Calculated properties

| Crystal | Functional | Remark | Minimum energy thermochemically required for the reaction at 0 K [eV] |
|---|---|---|---|
| dissociative electron attachment to gas-phase TaO$_{2}$I yielding O⁻ and TaOI | r2SCAN-D4//ωB97X-D3(BJ) | not checked against measurements; a ground state's spin is unsure | 5.59 |